Calculated properties

| formula | symmetry | functional | remark | magnetic moment per atom [μB per atom] |
|---|---|---|---|---|
| Li₄TaNb₃O₁₂ | R3 | DFT-HSE06 | - | 0.0 |
| BaGe₇N₁₀ | Pc | r²SCAN+rVV10 | - | 0.0 |
| BaGa2O4 | P6322 | r²SCAN+rVV10 | - | 0.0 |
| HfSe₂ | P3̄m1 | HSE06+D3 | - | 0.0 |
| CaNi3 | R-3m | DFT-r2SCAN | the magnetic order is undecided | 0.3 |
| RhPt7 | Fm-3m | DFT-r2SCAN | - | 0.4 |
| AgMn₁₆Cr₇O₃₂ | P1̄ | DFT-HSE06 | the magnetic order is undecided | 0.1 |
| Ca₃GeSi₂O₉ | P1̄ | DFT-r2SCAN | - | 0.0 |
| LaGaTe2 | R-3m | HSE06+D3 | - | 0.0 |
| Y3Cu2Ga3 | Cmcm | DFT-r2SCAN | - | 0.0 |
| LuAgPb | P6̄2m | DFT-r2SCAN | - | 0.0 |
| VMo4Si3 | I4/mcm | DFT-r2SCAN | - | 0.0 |
| LaP₂ | Cc | DFT-r2SCAN | - | 0.0 |
| Li2AgGa2 | R-3m | DFT-r2SCAN | - | 0.0 |
| Ga₂SnBr₆ | R3 | r²SCAN+rVV10 | - | 0.0 |
| Ag₂₄TeS₇F₈ | R3 | DFT-r2SCAN | - | 0.0 |
| Na₂Cu₂ThS₄ | C2/m | DFT-r2SCAN | - | 0.0 |
| CoAsS | Pmn21 | DFT-r2SCAN | - | 0.0 |
| Sr2Cd2Bi3 | C2/m | r²SCAN+rVV10 | - | 0.0 |
| WN₂ | P6₄22 | DFT-r2SCAN | - | 0.0 |
| CaMg₃O₄ | Cmmm | DFT-r2SCAN | - | 0.0 |
| epsilon-CoSi | - | r²SCAN+rVV10 | - | 0.0 |
| Li₃LaPt₂ | C2/m | DFT-r2SCAN | - | 0.0 |
| L12 AgAu3 | Pm-3m | r²SCAN+rVV10 | - | 0.0 |